Calculated properties

According to GGA-PBEsol, Tl$_2$GaFe$_3$ [#123] has a density of 11.60 g/cc, a ⟨d$_{NN}$⟩ of 2.600 Å, a unit-cell edge length a of 3.141 Å, a unit cell dimension c of 9.372 Å and a ⟨d$_{NN}$⟩ (Tl site, 8-fold coordination) of 2.833 Å.
At the GGA-PBEsol level, Co$_2$RhCdC [#123] shows a density of 9.793 g/cc, a ⟨d$_{NN}$⟩ of 2.087 Å, a unit-cell edge length a of 3.818 Å, a unit cell dimension c of 4.015 Å and a ⟨d$_{NN}$⟩ (Cd site, 12-fold coordination) of 2.747 Å.
At the r²SCAN level, rocksalt germanium carbide shows a density of 6.838 g/cc, a ⟨d$_{NN}$⟩ of 2.174 Å, a unit-cell edge length a of 4.348 Å and a minimum distance from Ge to any other atom of 2.174 Å.
At the GGA-PBEsol level, Al$_5$FeMn$_4$ [#123] shows a density of 5.481 g/cc, a ⟨d$_{NN}$⟩ of 2.525 Å, a unit-cell edge length a of 2.782 Å, a unit cell dimension c of 16.07 Å and a ⟨d$_{NN}$⟩ (Fe site, 8-fold coordination) of 2.429 Å.
According to r²SCAN, Bi$_2$ZnSn$_2$ [#139] has a density of 8.186 g/cc, a ⟨d$_{NN}$⟩ of 3.056 Å, a unit-cell edge length a of 4.094 Å, a unit cell dimension c of 17.44 Å and a ⟨d$_{NN}$⟩ (Zn site, 8-fold coordination) of 3.285 Å.
At the r²SCAN level, InGeP [P63mc] shows a density of 5.515 g/cc, a ⟨d$_{NN}$⟩ of 2.620 Å and a unit-cell edge length a of 3.679 Å.
According to GGA-PBEsol, MnRuGe [P63/mmc] has a density of 9.593 g/cc, a ⟨d$_{NN}$⟩ of 2.479 Å, a unit-cell edge length a of 4.235 Å, a unit cell dimension c of 5.097 Å and a ⟨d$_{NN}$⟩ (Ru site, 11-fold coordination) of 2.634 Å.
According to r²SCAN, GaAgMg$_2$SeO$_3$ [#8] has a density of 4.918 g/cc, a ⟨d$_{NN}$⟩ of 2.018 Å, a unit-cell edge length a of 7.267 Å, a cell length b of 7.769 Å, a unit cell dimension c of 5.334 Å and a lattice angle β of the conventional cell of 127.6 deg.